Calculated properties

r²SCAN gives La2NiSiS6 in P4/mmm (under 5 GPa pressure) an average volume per atom of 18 Å³ per atom.